{"formula": "sphalerite-type AlN with Ca and Si occupying 25% and 25% of the cation sublattice, respectively", "case": "unstressed, disorder represented by a single Al24Ca12Si12N48 quasirandom cell", "xc": "r2SCAN+rVV10", "volume per cation [Å³]": 23.10}
{"formula": "polar orthorhombic (Pca21) Hf0.5Zr0.5O2 with La on 6.25% of the cation sites and compensating vacancies on 1.56% of the O sites", "case": "(001) film at -3% biaxial strain, one quasi-random Hf15Zr15La2O63 cell, lowest unconstrained path found for polarization reversal in 32 formula units", "xc": "r2SCAN+rVV10", "transition-state volume per cation [Å³]": 32.79, "calculated E_g (at the transition state) [eV]": 4.16}